First-principles data

| Formula | System | Theory | Remark | Result |
|---|---|---|---|---|
| bare NiSi(010), in the setting Pnma, whose b is the shortest axis | butanethiol adsorbed, 1.13 nm² cell, gas at 10 Pa | transition-state theory on optB88-vdW//r2SCAN+rVV10 | not checked against measurements; the slab has a lower form | log10 of the equilibrium fractional coverage by the intact molecule at 250 °C, ignoring reactions -2.4 |
| methylated amorphous SiO2 as a model for SiOCH, with 2.8 Si–CH3 nm⁻² and 1.4 OH nm⁻² | butanoic acid adsorbed, in-plane cell area 1.45 nm², pressure of the gas 10 Pa | transition-state theory on ωB97M-V//r2SCAN+rVV10 | not checked against measurements; one patch of a glass that a learned potential made; the slab may have a lower form | log10 of the equilibrium fractional coverage by the intact molecule at 250 °C, ignoring reactions -5.2 |
| bare Mo(110) | MoCl5 adsorbed on a full inhibitor layer of methanethiol (bound by MeSH → CH3S* + ½ H2; 7.8 per nm²), less one molecule per cell,, 1.54 nm² cell, gas at 10 Pa | transition-state theory on optB88-vdW//r2SCAN+rVV10 | not checked against measurements; each molecule is taken to wait as the bound ion; the adsorbed precursor is ionized, so this holds only at about one per cell; with estimated vibrations | log10 of the equilibrium fractional coverage by the intact molecule at 400 °C, ignoring reactions 0.0 |
| amorphous HfO2 with 6.7 OH per nm² | MoO2Cl2 adsorbed on a full inhibitor layer of aniline (bound by aniline + OH* → C6H6N* + H2O; 4.2 per nm²), 1.19 nm² cell, gas at 10 Pa | transition-state theory on rev-vdW-DF2//r2SCAN+rVV10 | not checked against measurements; one patch of a glass that a learned potential made; with estimated vibrations | log10 of the equilibrium fractional coverage by the intact molecule at 400 °C, ignoring reactions -10.7 |
| bare C54-TiSi2(001) | HfCl4 adsorbed on a full inhibitor layer of (dimethylamino)trimethylsilane (bound by SiMe3(NMe2) → SiC3H9* + C2H6N*; 1.3 per nm²), less one molecule per cell,, 1.57 nm² cell, gas at 10 Pa | transition-state theory on r2SCAN+rVV10 | not checked against measurements; the slab has a lower form; with estimated vibrations | log10 of the equilibrium fractional coverage by the intact molecule at 250 °C, ignoring reactions 0.0 |
| clean W(110) | Mo(CO)6 adsorbed on a full inhibitor layer of bis(dimethylamino)dimethylsilane (bound by SiMe2(NMe2)2 → SiC4H12N* + C2H6N*; 1.3 per nm²), less one molecule per cell,, in-plane cell area 1.48 nm², pressure of the gas 10 Pa | transition-state theory on r2SCAN+rVV10 | not checked against measurements; the adsorbed molecule has taken so much charge that it has all but reacted; with estimated vibrations | log10 of the equilibrium fractional coverage by the intact molecule at 250 °C, ignoring reactions 0.0 |
| amorphous WO3 slab with a surface OH density of 4.1 per nm², modeling the native oxide on tungsten | tetrakis(dimethylamido)hafnium adsorbed on a full inhibitor layer of bis(dimethylamino)dimethylsilane (bound by SiMe2(NMe2)2 + 2 H* → SiC4H13N* + C2H7N; 2.0 per nm²), in-plane cell area 1.46 nm², pressure of the gas 10 Pa | transition-state theory on optB88-vdW//r2SCAN+rVV10 | not checked against measurements; one patch of a glass that a learned potential made; other bonds change too; with estimated vibrations | log10 of the equilibrium fractional coverage by the intact molecule at 250 °C, ignoring reactions -6.5 |
| bare TiN(100) | bis(cyclopentadienyl)ruthenium adsorbed on a full inhibitor layer of butylphosphonic acid (bound by BuPO3H2 → PC4H10O3* + ½ H2; 5.6 per nm²), less one molecule per cell,, 1.78 nm² cell, gas at 10 Pa | transition-state theory on rev-vdW-DF2//r2SCAN+rVV10 | not checked against measurements; with estimated vibrations | log10 of the equilibrium fractional coverage by the intact molecule at 250 °C, ignoring reactions -8.0 |
| Co native oxide surface model: wurtzite CoO(0001), 5.7 OH/nm², all bridging | bis(ethylcyclopentadienyl)ruthenium adsorbed on a full inhibitor layer of acetylacetone (enol) (bound by Hacac + OH* → C5H7O2* + H2O; 2.8 per nm²), in-plane cell area 1.40 nm², pressure of the gas 10 Pa | transition-state theory on HSE06-D3(BJ)//r2SCAN+rVV10 | not checked against measurements; with estimated vibrations | log10 of the equilibrium fractional coverage by the intact molecule at 250 °C, ignoring reactions -8.0 |
| clean Cu(111) | bis(ethylcyclopentadienyl)ruthenium adsorbed on a full inhibitor layer of hexanethiol (bound by HexSH → C6H13S* + ½ H2; 6.1 per nm²), less one molecule per cell,, in-plane cell area 1.48 nm², pressure of the gas 10 Pa | transition-state theory on rev-vdW-DF2//r2SCAN+rVV10 | not checked against measurements; with estimated vibrations | log10 of the equilibrium fractional coverage by the intact molecule at 250 °C, ignoring reactions -10.0 |
| bare Ru(0001) | H2O adsorbed on a full inhibitor layer of hexanethiol (bound by HexSH → C6H13S* + ½ H2; 5.7 per nm²), 1.57 nm² cell, gas at 10 Pa | transition-state theory on r2SCAN+rVV10 | this method missed its lab check on layers' densities and losses | log10 of the equilibrium fractional coverage by the intact molecule at 250 °C, ignoring reactions -8.0 |
| amorphous Al2O3 with 7.2×10¹⁴ OH/cm² | MoOCl4 adsorbed on a full inhibitor layer of acetylacetone (enol) (bound by Hacac + OH* → C5H7O2* + H2O; 3.6 per nm²), less one molecule per cell,, in-plane cell area 1.11 nm², pressure of the gas 10 Pa | transition-state theory on optB88-vdW//r2SCAN+rVV10 | not checked against measurements; a better pose may have been missed; one patch of a glass that a learned potential made; the slab has a lower form; with estimated vibrations | log10 of the equilibrium fractional coverage by the intact molecule at 400 °C, ignoring reactions -6.6 |